Task: estimate the r²SCAN result for InZr3S6 in P21/m, monoclinic.
Answer: formation energy -1.54 eV/atom

Q: What does r²SCAN shifted to the HSE06 gap give for Rb2ZnNp3O12 in C2/m, monoclinic?
A: The onset of direct absorption at 1 per μm is 2.90 eV, the computed onset above band gap is 0.00 eV, the onset of direct absorption at 10 per μm is 4.23 eV, the direct absorption at 589 nm is 0.00 per μm and the efficiency of an ideal solar cell 0.5 μm thick by direct absorption is 1.7 %.

Task: estimate the r²SCAN result for HfCuAu in I4mm.
Answer: mean Bader basin volume (Hf) 13.8 Å³, mean Bader basin volume (Cu) 14.5 Å³ and mean Bader basin volume (Au) 21.8 Å³

Task: estimate the r²SCAN result for 193Ir Mössbauer spectroscopy of La2Ir2In in C2/c, monoclinic.
Answer: isomer shift against Ir metal (Ir) 1.51 mm/s